| formula | space group | system | functional | remark | result |
|---|---|---|---|---|---|
| β-silicon nitride | - | Au-for-Si substitution, spin-polarized, total moment 1 μB at charge state -2 and 0 μB at charge state -3 | r²SCAN | - | mass-weighted structural difference ΔQ = (Σ mi ΔR_i²)^½ between charge states -2 and -3 5.51 amu^½ Å; maximum atomic displacement between charge states -2 and -3 0.39 Å |
| wurtzite gallium(III) nitride | P63mc, no. 186 | K-for-Ga substitution, spin-polarized, total moment 2 μB at charge state 0 and 1 μB at charge state -1 | DD-r2SCAN | the spin is unsure | mass-weighted structural difference ΔQ = (Σ mi ΔR_i²)^½ between charge states 0 and -1 2.16 amu^½ Å; maximum atomic displacement between charge states 0 and -1 0.17 Å |
| monoclinic HfO2 | P21/c | Na on Hf's site, net spin 1 μB at charge -2 and 0 μB at charge -3 | r²SCAN | one charge is never the lowest (negative U) | mass-weighted structural difference ΔQ = (Σ mi ΔR_i²)^½ between charge states -2 and -3 3.29 amu^½ Å; maximum atomic displacement between charge states -2 and -3 0.26 Å |
| alpha-germanium | - | substitutional S dopant, spin-polarized, total moment 0 μB at charge state +2 and 1 μB at charge state +1 | HSE06 | - | mass-weighted structural difference ΔQ = (Σ mi ΔR_i²)^½ between charge states +2 and +1 0.72 amu^½ Å; maximum atomic displacement between charge states +2 and +1 0.02 Å |
| diamond cubic silicon | - | As-vacancy complex (As_Si–V_Si), spin-polarized, total moment 1 μB at charge state 0 and 0 μB at charge state -1 | r²SCAN | the spin is unsure | mass-weighted structural difference ΔQ = (Σ mi ΔR_i²)^½ between charge states 0 and -1 4.07 amu^½ Å; maximum atomic displacement between charge states 0 and -1 0.42 Å |
| alpha-quartz silicon dioxide | P3221, no. 154 | Se-for-O substitution, total magnetic moment 1 μB for q = -1 and 0 μB for q = -2, metastable configuration at q = -1 | HISS | one charge is never the lowest (negative U) | mass-weighted structural difference ΔQ = (Σ mi ΔR_i²)^½ between charge states -1 and -2 3.88 amu^½ Å; maximum atomic displacement between charge states -1 and -2 0.29 Å |
| IGZO (InGaZnO4) | P2/m, no. 10 | Ga vacancy, ordered cations, spin moment of 1 μB in the 0 charge state and 0 μB in the -1 charge state | DD-r2SCAN | one charge is never the lowest (negative U); the same atoms are lower as another defect | mass-weighted structural difference ΔQ = (Σ mi ΔR_i²)^½ between charge states 0 and -1 3.94 amu^½ Å; maximum atomic displacement between charge states 0 and -1 0.33 Å |
| α-Al2O3 | R-3c | P on O's site, net spin 0 μB at charge +3 and 1 μB at charge +2, in a metastable form at charge +2 | HSE06 | it has rearranged away from the named sites; one charge is never the lowest (negative U) | mass-weighted structural difference ΔQ = (Σ mi ΔR_i²)^½ between charge states +3 and +2 4.02 amu^½ Å; maximum atomic displacement between charge states +3 and +2 0.59 Å |
| zinc-blende Si0.5Ge0.5 | - | N-for-Si substitution, atomically ordered alloy, net magnetization 1 μB/cell (q = 0), 0 μB/cell (q = -1), metastable structure at q = -1 | HISS | the same atoms are lower as another defect | mass-weighted structural difference ΔQ = (Σ mi ΔR_i²)^½ between charge states 0 and -1 0.62 amu^½ Å; maximum atomic displacement between charge states 0 and -1 0.02 Å |
| 4H-silicon carbide | - | Cl-vacancy pair (Cl_C–V_C), both defect sites at hexagonal (h) C positions, net magnetization 0 μB in charge state +1 and 1 μB in charge state 0 | HSE06 | - | mass-weighted structural difference ΔQ = (Σ mi ΔR_i²)^½ between charge states +1 and 0 1.45 amu^½ Å; maximum atomic displacement between charge states +1 and 0 0.25 Å |